How well do first-principles methods describe CaF2 (Fm-3m)?

Band gap: calculated: r2SCAN+rVV10 7.94 eV; dielectric-dependent hybrid r2SCAN 12.80 eV; hybrid DFT (HSE06) 9.48 eV | lab: 12.0 eV (fluorite)
Lattice thermal conductivity at 300 K: calculated: Boltzmann equation in PET-MAD, on a structure that the potential relaxed and DFT didn't, by the Boltzmann equation in a learned potential 8.97 W/(m K) | lab: 9.71 W/(m K) (thermal conductivity, cubic, single crystal, 309 K)